Relaxed structures from a DFT study of the reaction Ge-Se + H2 → Ge-H + H-Se of one molecule with one Ge-Se bond in amorphous GeSe2

They can include metastable forms, forms that only their symmetry keeps from distorting, and reference structures, such as a clean host or a free molecule. Many lattices were held, and may come from another functional. Learned potentials proposed many of the starting structures, and made any amorphous part.

A cell of the film with the gas or its products, at a minimum along the reaction's path (34 Ge, 2 H and 68 Se atoms), relaxed in r2SCAN+rVV10:
104
Lattice="14.4029 -0.4137 -0.1666 -0.4284 14.7986 0.2895 -0.1702 0.2859 14.8278" pbc="T T T"
Ge 5.529 6.864 0.234
Se 5.349 4.478 0.49
Se 8.919 5.408 0.464
Se 9.094 12.662 0.805
Se 0.695 12.614 0.927
Se 9.661 1.876 0.981
Se 5.682 11.362 1.089
Ge 6.915 13.359 1.328
Se 12.748 5.026 1.435
Ge 3.43 8.163 1.969
Se 13.556 8.885 2.102
Se 5.702 7.713 2.472
Se 0.72 1.419 2.568
Se 1.886 6.482 2.593
Ge 5.098 4.301 2.853
Ge 12.558 6.88 2.9
Se 7.456 -0.137 3.026
Se 2.59 10.072 3.033
Ge 4.47 11.502 3.116
Se 4.581 1.963 3.158
Se 3.423 13.603 3.218
Se 11.221 14.519 3.368
Se 7.191 4.694 3.915
Se 10.44 7.205 3.974
Ge 2.337 2.026 4.119
Ge 3.311 5.431 4.122
Ge 13.851 -0.149 4.271
Se -0.221 12.693 4.314
Se 13.844 6.428 4.862
Se 6.002 10.997 4.859
Ge 10.43 -0.002 5.039
Ge 1.903 13.292 5.07
Se 9.359 2.173 5.237
Se 11.405 3.443 5.209
Ge 6.724 13.223 5.193
Ge 6.393 1.741 5.342
Se 1.899 4.006 5.327
Se 4.38 6.812 5.712
Ge 11.928 7.439 5.84
Se 2.321 0.564 5.976
Ge 6.148 5.195 6.009
Se 12.088 9.806 5.989
Se 8.899 12.809 6.024
Se 1.59 9.957 6.66
Se 5.316 14.397 6.683
Se 12.169 0.326 6.794
Se 2.819 11.934 6.83
Se 5.398 3.195 7.031
Se 7.941 6.318 7.083
Ge 11.769 4.133 7.482
Ge 13.911 10.164 7.502
Se 13.973 3.381 7.935
Se 11.485 6.463 7.945
Se 5.105 8.969 8.128
Se 1.689 6.749 8.161
Se -0.163 12.887 8.216
Ge 12.073 13.148 8.619
Se 10.494 11.441 8.688
Ge 10.811 0.967 8.761
Ge 6.758 7.37 8.841
Se 8.648 0.057 8.909
Se 6.694 11.462 9.022
Se 10.264 3.237 9.08
Ge 3.647 7.524 9.321
Se 13.349 9.123 9.556
Ge 8.656 12.59 9.747
Se 2.404 0.256 9.987
Se 5.264 5.889 9.952
Ge 0.583 7.847 9.98
Se 8.585 8.262 10.074
Se 12.38 -0.152 10.172
Se 2.458 4.059 10.248
Ge 0.106 4.348 10.368
Se 6.003 0.042 10.85
Ge 7.345 10.131 10.905
Se 13.67 5.926 11.119
Se 2.537 8.646 11.077
Ge 1.876 2.082 11.436
Se 14.049 2.274 11.844
Se 8.652 11.797 11.99
Ge 3.407 14.541 12.103
Se 9.557 0.467 12.318
Se 5.631 9.363 12.347
Se -0.389 13.493 12.334
Se 7.212 3.382 12.482
Ge 7.243 0.996 12.628
Se 3.343 12.271 12.825
Se 11.022 4.264 12.889
Se 3.143 1.43 13.335
Se 7.014 7.668 13.424
Se 11.342 7.996 13.481
Se 0.444 9.809 13.472
Ge 1.099 12.119 13.576
H 1.709 5.007 13.659
Ge 9.006 3.672 14.02
Ge 12.986 13.028 14.319
H 1.635 4.959 14.4
Se 3.334 8.249 14.435
Se 11.392 11.287 14.374
Ge 10.19 0.244 14.589
Ge 11.045 5.934 14.576
Ge 12.853 9.438 14.635
Se 12.567 0.348 14.664
Se 6.131 0.627 14.678

A cell of the film with the gas or its products, at a minimum along the reaction's path (34 Ge, 2 H and 68 Se atoms), relaxed in r2SCAN+rVV10:
104
Lattice="14.4029 -0.4137 -0.1666 -0.4284 14.7986 0.2895 -0.1702 0.2859 14.8278" pbc="T T T"
Se 12.809 -0.037 -0.083
Se 6.485 0.53 0.084
Ge 5.44 6.9 0.175
Se 5.195 4.523 0.447
Se 8.782 5.3 0.439
Se 0.619 12.294 0.893
Se 9.807 1.879 1.031
Se 9.084 12.641 0.956
Se 5.561 11.54 1.098
Se 12.595 5.026 1.506
Ge 6.936 13.431 1.477
Ge 3.384 8.251 1.947
Se 13.488 8.872 2.119
Se 5.662 7.773 2.396
Se 0.656 1.505 2.626
Se 1.826 6.581 2.566
Ge 5.024 4.379 2.818
Ge 12.448 6.902 2.947
Se 2.57 10.12 3.105
Se 7.472 -0.053 3.165
Se 4.514 2.052 3.178
Ge 4.41 11.61 3.162
Se 3.377 13.713 3.273
Se 11.183 14.505 3.459
Se 7.148 4.774 3.822
Ge 3.261 5.545 4.09
Se 10.387 7.334 4.095
Ge 2.279 2.147 4.159
Ge 13.817 -0.081 4.346
Se -0.213 12.775 4.397
Se 13.766 6.387 4.868
Se 5.957 11.106 4.894
Ge 10.381 0.037 5.117
Ge 1.896 13.429 5.152
Ge 6.367 1.863 5.333
Se 9.354 2.241 5.294
Se 11.38 3.531 5.271
Ge 6.673 13.322 5.32
Se 1.874 4.144 5.353
Se 4.366 6.957 5.622
Ge 6.141 5.342 5.914
Ge 11.95 7.504 5.91
Se 2.279 0.718 6.032
Se 12.216 9.87 6.045
Se 8.837 12.882 6.178
Se 5.3 14.567 6.783
Se 12.105 0.393 6.873
Se 7.918 6.541 6.93
Se 1.758 10.134 6.941
Se 5.42 3.369 7.007
Se 2.855 12.208 6.965
Ge 11.764 4.181 7.558
Ge 13.977 10.262 7.634
Se 1.511 7.095 7.89
Se 13.895 3.233 8.024
Se 11.565 6.52 8.029
Se 5.034 9.152 8.082
Se -0.131 13.008 8.34
Ge 6.7 7.517 8.705
Ge 12.108 13.282 8.739
Se 10.553 11.552 8.806
Ge 10.761 1.048 8.855
Se 8.614 0.112 9.107
Se 10.19 3.321 9.109
Ge 3.543 7.617 9.124
Se 6.703 11.545 9.058
Se 2.475 4.204 9.533
Se 5.177 5.96 9.664
Se 13.364 9.241 9.688
Ge 8.667 12.631 9.844
Ge 0.504 7.863 9.927
Se 8.526 8.294 10.012
Se 12.411 0.031 10.259
Se 2.648 0.671 10.393
Ge 0.259 4.272 10.373
H 3.138 4.033 10.841
Ge 7.317 10.147 10.906
Se 13.696 5.849 11.04
Se 2.502 8.468 11.058
Se 5.614 14.357 11.575
Se 8.657 11.733 12.05
Ge 2.145 2.03 12.266
Se -0.081 2.851 12.274
Se 5.57 9.339 12.279
Se -0.512 13.285 12.302
Se 9.61 0.385 12.439
H 3.075 3.254 12.376
Ge 3.343 14.271 12.41
Se 7.23 3.237 12.452
Se 3.125 11.908 12.622
Ge 7.283 0.871 12.785
Se 10.995 4.256 12.901
Se 6.906 7.598 13.323
Se 0.213 9.553 13.428
Ge 0.932 11.827 13.498
Se 11.045 8.012 13.626
Se 2.864 0.606 14.009
Ge 9.003 3.572 14.021
Ge 12.954 12.919 14.325
Se 3.251 8.317 14.409
Se 11.291 11.252 14.426
Ge 10.91 5.894 14.62
Ge 10.255 0.187 14.704
Ge 12.697 9.362 14.672

A cell of the film after the reaction (34 Ge, 2 H and 68 Se atoms), relaxed in r2SCAN+rVV10:
104
Lattice="14.4029 -0.4137 -0.1666 -0.4284 14.7986 0.2895 -0.1702 0.2859 14.8278" pbc="T T T"
Se 12.806 -0.012 -0.111
Se 6.482 0.57 0.073
Ge 5.45 6.904 0.183
Se 5.199 4.527 0.45
Se 8.765 5.291 0.442
Se 0.632 12.326 0.894
Se 9.064 12.662 0.943
Se 9.809 1.894 1.008
Se 5.541 11.575 1.064
Se 12.582 5.035 1.52
Ge 6.917 13.462 1.454
Ge 3.4 8.262 1.95
Se 13.501 8.876 2.15
Se 5.677 7.781 2.402
Se 0.653 1.508 2.61
Se 1.835 6.606 2.588
Ge 5.031 4.377 2.819
Ge 12.444 6.911 2.963
Se 2.575 10.134 3.092
Ge 4.407 11.63 3.136
Se 7.462 -0.037 3.152
Se 4.508 2.052 3.165
Se 3.365 13.727 3.253
Se 11.181 14.524 3.434
Se 7.149 4.762 3.836
Ge 2.274 2.143 4.143
Ge 3.275 5.55 4.09
Se 10.38 7.355 4.101
Ge 13.81 -0.077 4.33
Se -0.216 12.778 4.38
Se 13.743 6.368 4.892
Se 5.959 11.11 4.856
Ge 10.384 0.035 5.098
Ge 1.891 13.434 5.136
Ge 6.341 1.847 5.324
Se 9.329 2.222 5.3
Se 11.322 3.554 5.263
Se 1.852 4.151 5.32
Ge 6.677 13.322 5.297
Se 4.379 6.945 5.641
Ge 6.141 5.317 5.932
Ge 11.936 7.511 5.923
Se 2.279 0.72 6.02
Se 12.229 9.873 6.04
Se 8.843 12.874 6.145
Se 5.297 14.544 6.773
Se 12.109 0.397 6.852
Se 1.764 10.131 6.902
Se 2.869 12.195 6.931
Se 5.391 3.346 7.009
Se 7.938 6.467 6.969
Ge 11.723 4.191 7.552
Ge 13.997 10.261 7.621
Se 1.565 7.078 7.919
Se 13.881 3.275 7.958
Se 11.537 6.529 8.04
Se 5.084 9.108 8.093
H 2.256 4.338 8.277
Se -0.115 13.006 8.325
Ge 6.731 7.464 8.743
Ge 12.12 13.277 8.71
Ge 10.756 1.033 8.836
Se 10.57 11.544 8.757
Se 8.616 0.086 9.092
Se 10.184 3.305 9.121
Se 6.739 11.511 9.055
Ge 3.587 7.602 9.162
Se 2.576 4.09 9.697
Se 5.193 5.923 9.709
Se 13.395 9.237 9.677
Ge 8.698 12.61 9.829
Ge 0.544 7.868 9.935
Se 8.56 8.258 10.039
Se 12.408 0.012 10.238
Se 2.658 0.544 10.33
Ge 0.274 4.265 10.302
Ge 7.357 10.125 10.908
Se 13.752 5.834 11.034
Se 2.533 8.497 11.068
Se 5.631 14.291 11.607
Se 8.72 11.707 12.032
Ge 2.176 2.024 12.116
H 3.085 3.263 12.137
Se 13.879 12.854 12.134
Se -0.063 2.816 12.173
Se 5.603 9.35 12.291
Se 9.604 0.398 12.423
Se 7.223 3.248 12.423
Ge 3.344 14.238 12.402
Se 3.126 11.882 12.668
Ge 7.275 0.88 12.77
Se 10.991 4.299 12.892
Se 6.921 7.596 13.337
Se 0.196 9.548 13.454
Ge 0.921 11.823 13.511
Se 10.983 8.06 13.714
Se 2.876 0.679 13.934
Ge 8.999 3.583 13.994
Ge 12.96 12.938 14.331
Se 3.264 8.322 14.414
Se 11.296 11.279 14.492
Ge 10.893 5.909 14.638
Ge 10.251 0.199 14.685
Ge 12.69 9.377 14.709

A cell of the film after the gas was taken out (34 Ge and 68 Se atoms), relaxed in r2SCAN+rVV10:
102
Lattice="14.4029 -0.4137 -0.1666 -0.4284 14.7986 0.2895 -0.1702 0.2859 14.8278" pbc="T T T"
Ge 5.506 6.84 0.204
Se 5.327 4.455 0.473
Se 8.901 5.403 0.45
Se 9.101 12.662 0.817
Se 0.696 12.618 0.932
Se 9.663 1.878 0.978
Se 5.69 11.359 1.092
Ge 6.92 13.358 1.333
Se 12.725 5.029 1.44
Ge 3.408 8.152 1.939
Se 13.549 8.885 2.11
Se 5.682 7.706 2.436
Se 0.713 1.411 2.572
Se 1.866 6.476 2.582
Ge 5.081 4.294 2.838
Ge 12.546 6.881 2.909
Se 7.452 -0.135 3.029
Se 2.585 10.068 3.007
Se 11.649 -0.275 3.086
Ge 4.469 11.494 3.114
Se 4.572 1.958 3.156
Se 3.423 13.596 3.223
Se 7.177 4.693 3.892
Se 10.434 7.215 3.992
Ge 2.33 2.025 4.119
Ge 3.298 5.432 4.107
Ge 13.85 -0.153 4.278
Se -0.216 12.689 4.328
Se 13.836 6.418 4.866
Se 5.998 10.996 4.863
Ge 10.431 0.001 5.048
Ge 1.908 13.295 5.08
Se 11.405 3.45 5.223
Ge 6.722 13.225 5.196
Ge 6.391 1.747 5.339
Se 9.362 2.177 5.251
Se 1.89 4.009 5.321
Se 4.372 6.819 5.689
Ge 11.931 7.441 5.853
Se 2.323 0.571 5.981
Ge 6.14 5.202 5.987
Se 12.101 9.809 5.993
Se 8.896 12.813 6.032
Se 1.601 9.967 6.682
Se 5.318 14.403 6.686
Se 12.173 0.334 6.8
Se 2.825 11.948 6.849
Se 5.388 3.206 7.019
Se 7.939 6.32 7.056
Ge 11.773 4.136 7.498
Ge 13.917 10.171 7.513
Se 13.975 3.385 7.964
Se 11.49 6.466 7.96
Se 5.114 8.978 8.097
Se 1.689 6.754 8.161
Se -0.155 12.894 8.229
Ge 12.084 13.164 8.632
Se 10.507 11.454 8.696
Ge 10.81 0.974 8.768
Ge 6.761 7.376 8.816
Se 8.649 0.059 8.921
Se 6.701 11.466 9.014
Se 10.258 3.243 9.089
Ge 3.653 7.544 9.301
Se 13.345 9.121 9.56
Ge 8.66 12.591 9.751
Se 5.263 5.903 9.932
Se 2.41 0.243 9.99
Ge 0.596 7.862 9.983
Se 8.585 8.263 10.059
Se 12.386 -0.131 10.183
Se 2.477 4.04 10.227
Ge 0.132 4.357 10.391
Ge 7.342 10.127 10.896
Se 2.554 8.694 11.045
Se 5.582 14.816 11.142
Se 13.727 5.94 11.163
Ge 1.896 2.075 11.437
Se 14.084 2.292 11.881
Se 8.65 11.786 11.991
Ge 3.413 14.522 12.105
Se 9.562 0.456 12.323
Se 5.624 9.358 12.334
Se -0.393 13.478 12.334
Se 7.216 3.368 12.47
Ge 7.247 0.983 12.627
Se 3.342 12.255 12.834
Se 11.02 4.272 12.884
Se 3.161 1.416 13.334
Se 6.999 7.65 13.405
Se 11.332 8.003 13.486
Se 0.444 9.802 13.485
Ge 1.097 12.113 13.584
Ge 9.005 3.666 14.01
Ge 12.987 13.027 14.323
Se 3.301 8.207 14.403
Se 11.392 11.288 14.382
Ge 10.194 0.241 14.595
Ge 11.029 5.939 14.575
Ge 12.849 9.436 14.643
Se 12.571 0.347 14.672
Se 6.137 0.625 14.68
